With LDA, we obtain for an As_P^{0} center in orthorhombic In4PAs3 (space group Pmn21) (32 atoms per supercell, pure elements as reference) (remark: doubtful: it includes the strain energy of another functional's geometry) a ΔE_f of -0.05 eV.
Calculations on a C_N center in triclinic CsH2N (space group P1) (1 of 8 replaced) with TASK yield a theoretical widest gap in the density of states around E_F of 3.154 eV and a theoretical E_gap (HOMO-LUMO) of 3.154 eV.